Simulation summary

With DFT-PBEsol, we obtain for monoclinic KEuAsSe3 [P2_1/c, monoclinic] a ΔE(f → empty bands) in the Hubbard-I limit of 1.8 eV.